Simulation summary

r²SCAN+U predicts that vanadium fluoride (V3F10) in C2/m has a total magnetic moment per atom of 0.38 μB/atom.

DFT (r2SCAN) predicts that CCsO in I4/mmm has a total magnetic moment per atom of 0.00 μB/atom.

r²SCAN+U gives BaF2NiO in P4/mmm a total magnetic moment per atom of 0.00 μB/atom.

hybrid DFT (HSE06) gives Rb2TlLuF6 in P21/c a total magnetic moment per atom of 0.00 μB/atom.

r²SCAN+U gives chromium tungsten oxide (CrWO4) in I41md a total magnetic moment per atom of 0.67 μB/atom.

r²SCAN+U predicts that NaVCl3 in Pnma has a total magnetic moment per atom of 0.00 μB/atom.

DFT (PBE) predicts that ClEu2O3Sc in P4/nmm has a total magnetic moment per atom of 2.00 μB/atom.

r²SCAN+U predicts that AsCoO4 in I41md has a total magnetic moment per atom of 0.00 μB/atom.

DFT (r2SCAN) gives rubidium lithium fluoride (RbLi2F3) in Cmc21 a total magnetic moment per atom of 0.00 μB/atom.

r²SCAN+rVV10 predicts that cesium rubidium gold telluride (CsRb2Au3Te3) in R-3c has a total magnetic moment per atom of 0.00 μB/atom.

DFT (r2SCAN) gives intermetallic Ca2Ag2In in P4/mbm a total magnetic moment per atom of 0.00 μB/atom.

r²SCAN+rVV10 gives PdTiF8 in C2 a total magnetic moment per atom of 0.00 μB/atom.

r²SCAN+U gives manganese orthoborate (Mn3(BO3)2) in Cc a total magnetic moment per atom of 0.00 μB/atom.

HSE06+D3 predicts that intermetallic CaMg2Bi2 in P-3m1 has a total magnetic moment per atom of 0.00 μB/atom.

DFT (r2SCAN) predicts that rhodium zirconium niobium sulfide (RhZrNb2S6) in P6322 has a total magnetic moment per atom of 0.00 μB/atom.

DFT (PBE) predicts that κ-AlCFe3 in Pm-3m has a total magnetic moment per atom of 0.62 μB/atom.

DFT (r2SCAN) predicts that intermetallic LaAu2Sn in P63/mmc has a total magnetic moment per atom of 0.00 μB/atom.

DFT (r2SCAN) predicts that AgPS4Zn in Pna21 has a total magnetic moment per atom of 0.00 μB/atom.

DFT (r2SCAN) gives CsGeI3 in R3m a total magnetic moment per atom of 0.00 μB/atom.

DFT (r2SCAN) gives Ho2NiSn6 in Cmmm (remark: 4f moments left out) a total magnetic moment per atom of 0.00 μB/atom.

DFT (r2SCAN) predicts that CClLa2N3 in Cmmm has a total magnetic moment per atom of 0.00 μB/atom.

DFT (r2SCAN) predicts that intermetallic TaFe2Ir in F-43m has a total magnetic moment per atom of 1.40 μB/atom.

DFT (r2SCAN) predicts that Ba2Ga3GeH3 in P3m1 has a total magnetic moment per atom of 0.00 μB/atom.

r²SCAN+rVV10 predicts that barium zirconium selenide (BaZrSe3) in Pnma has a total magnetic moment per atom of 0.00 μB/atom.

DFT (r2SCAN) gives LiCaAg2P2 in P-3m1 a total magnetic moment per atom of 0.00 μB/atom.

DFT (r2SCAN) predicts that iron nickel antimonide (FeNiSb4) in P2/m has a total magnetic moment per atom of 0.00 μB/atom.

DFT (r2SCAN) gives Ta3Sn in Pm-3n a total magnetic moment per atom of 0.00 μB/atom.

r²SCAN+rVV10 predicts that B2S2Se in R32 has a total magnetic moment per atom of 0.00 μB/atom.

r²SCAN+U predicts that BeCr2O7 in P42/m has a total magnetic moment per atom of 0.00 μB/atom.

r²SCAN+rVV10 predicts that lead gold sulfide (PbAu2S2) in P41212 has a total magnetic moment per atom of 0.00 μB/atom.

DFT (PBE) predicts that B2 AlPd in Pm-3m has a total magnetic moment per atom of 0.00 μB/atom.

rev-vdW-DF2 predicts that TlLuHgSe3 in P-1 has a total magnetic moment per atom of 0.00 μB/atom.